Computed values

infinite-layer CaCoO$_2$ [P4/mmm], at 4 GPa
functional: OFR2
remark: doubtful
DOS within ~0.2 eV of E$_F$: 0.691 states/eV per atom
average band velocity magnitude at E$_F$: 2.584 10⁵ m/s

HgBrI [Cmc2$_1$]
functional: r²SCAN
E$_{onset}$ (α = 10 μm⁻¹): 3.299 eV
optical reflectance for 589 nm light: 14.69 %
589 nm refractive index: 2.243
optical extinction coefficient at a wavelength of 589 nm: 0.000
193 nm refractive index: 1.593
optical extinction coefficient at a wavelength of 193 nm: 1.427